Simulation summary

KCdCrBr6 [P312], +0.5% biaxial strain in the (0001) plane by hybrid DFT (HSE06) => maximum atom-resolved spin moment 3.059 μB, E$_{strain}$ 0.211 meV per atom, avg. in-plane stress (+ = tension) 0.197 GPa
bcc niobium, +1.6% equibiaxial strain in (110) by DFT-PBEsol => 589 nm reflectivity 56.40 %, extinction coefficient at 589 nm 3.380, n(193 nm) 0.735, extinction coefficient at 193 nm 2.721 [experiment: unstrained Nb (Im-3m): refractive index 2.26 (at 472 nm, bulk sample)]